{"compound": "orthorhombic SrPtZn2Ga", "space_group": "#44", "method": "GGA-PBEsol", "aggregate compressional wave velocity VP [km s⁻¹]": 3.601, "transverse acoustic velocity vT in polycrystalline form [km s⁻¹]": 1.743, "ΘD (elastic) [K]": 216.1}